Q: What does DFT-r2SCAN give for the (101) face of TaCoSi (Pnma) (no spin)?
A: The work function is 4.2 eV.

Q: What does SCAN give for half-Heusler ScPdBi (F-43m)?
A: The magnetic moment is 0.0 μB/atom.

Measurements on MnS (F-43m) find a density of 3.3 g/cm³ (β, cubic, 298 K). Measurements on MnS (Fm-3m) find a cohesive energy of 185 kcal/mol (six-coordinate structure).
Task: estimate the r2SCAN+rVV10 result for β-MnS (F-43m).
Answer: density 3.45 g/cm³, energy above competing phases -66 meV/atom and cohesive energy 4.37 eV/atom

Q: What does diffusion Monte Carlo on cohesion (with LDA's fixed nodes, against r2SCAN) give for B1 barium sulfide?
A: The correction by diffusion Monte Carlo to the cohesive energy is -0.12 eV per atom.

Q: What does diffusion Monte Carlo on cohesion (with LDA's fixed nodes, against r2SCAN) give for monocalcium aluminate (P21)?
A: The correction by diffusion Monte Carlo to the cohesive energy is -0.05 eV per atom.

Task: estimate the r2SCAN+rVV10 result for the (100) face of LiSiBO4 (I-4).
Answer: ionization potential 7.7 eV

Task: estimate the rev-vdW-DF2 result for Sc2ZrTe4 (C2/m).
Answer: theoretical band gap 0.0 eV

Task: estimate the r2SCAN+rVV10 result for Cd2Sn2As3P (C2).
Answer: theoretical least direct gap 0.18 eV